Calculated properties

With r²SCAN linear response, mean field, we obtain for KMnP (space group P4/nmm, tetragonal) a mean-field Néel temperature by linear response of 1228 K.

Calculations on HgPt2I6 (space group C2/c, monoclinic) with DFT-HSE06 yield a theoretical band gap of 2.01 eV.